Calculated properties

- Ni3ZnC [No. 221]: vdW-DF3-opt2 DOS near E_F (about ±0.4 eV) 0.694 states/eV per atom
- HfZrCSi, (110) film, about 12 Å thick (on the ordered crystal's own axes), with Ti for the outermost Si: r2SCAN meta-GGA DOS near E_F (about ±0.2 eV) 0.456 states/eV per atom, electron spin polarization in an energy window around E_F -25.56 %, highest spin magnetic moment among all atomic sites 1.292 μB
- Zr5C2N3 [No. 139], neutral vacant C site, 50-atom supercell: r2SCAN meta-GGA average outward displacement of the defect's nearest neighbors 0.078 Å, max. displacement of host atoms 0.109 Å
- MgLaCuGa2 [No. 119]: HSE06 hybrid DFT (remark: doubtful: it includes the strain energy of another functional's geometry) E_form -0.47 eV atom⁻¹
- Mg5Zn4 [No. 139], (100) face, 17.5 Å thick film: BEEF-vdW work function 3.77 eV
- ScPd [No. 221], substitutional In on the Pd site, substituted fraction x = 1/16: r2SCAN meta-GGA a-axis lattice constant 3.311 Å, mean dopant–neighbour distance over the 8 closest atoms 2.963 Å, relative change in volume per atom 1.476 %
- CuNiAl3 [No. 63]: OFR2 atomic volume 13.1 Å³ per atom
- Pb2CdTe3 [No. 71]: r2SCAN meta-GGA atomic volume 32.6 Å³ per atom
- Sr2Ga3 [No. 63], (001) face, 4.3 Å thick film: DFT (PBEsol) surface energy 0.80 J m⁻²
- Ni2CuTe6 [No. 12]: r2SCAN+D3(BJ) mean nearest-neighbour (NN) distance of tellurium for a coordination number of 3 2.608 Å
- K2SiH6 [No. 164], neutral vacant Si site, 54-atom supercell: r2SCAN meta-GGA (remark: doubtful: the result may have an error that comes from the set-up or the analysis) average outward displacement of the defect's nearest neighbors -0.568 Å
- TiVC2 [No. 194], (11-20) face, 4.5 Å thick film: r2SCAN meta-GGA mean NN distance 1.858 Å, vertical distance between the film's topmost and bottommost nuclei 3.292 Å, min. internuclear distance 1.563 Å